DFT results

[HSE06 on r²SCAN geometries] amorphous InGaZnO4 (cooled at 3 K/ps), O atom (bonded to 1 In and 2 Ga; 3.75 Å from the defect) at an O vacancy (charge +2; the missing O was bonded to 1 Ga and 2 Zn; nearest metals Ga at 2.0 Å, Zn at 2.1 Å, Zn at 2.7 Å, Ga at 3.1 Å and Ga at 3.1 Å) (remark: such values missed their lab check; a learned potential made the glass; the structure isn't a minimum in HSE06; includes a lasting rearrangement of the glass): quadrupole coupling C_Q of ¹⁷O = 4.49 MHz